Simulation summary

Ni3S (space group Cmcm), +3% biaxial strain in the (001) plane by DFT-PBEsol (remark: without LO-TO splitting) → highest-frequency Γ mode without LO–TO splitting 426 1/cm
AgAuRb2Se2 (space group C2/m) by evGW0@r2SCAN → theoretical minimum direct band gap 2.909 eV
AgLiB2O4 (space group I-4) by DFT-PBEsol → elastic stiffness coefficient c33 254.6 GPa, elastic stiffness coefficient c44 71.19 GPa, Poisson's ratio from the Hill-averaged bulk and shear moduli 0.319, longitudinal sound speed in the polycrystalline material 7.593 km s⁻¹, polycrystalline shear wave velocity 3.916 km s⁻¹, Debye temperature from elastic constants 640.8 K
ZnNiBa (space group P6_3/mmc) by r2SCAN+rVV10 → atomic volume 24 Å3/atom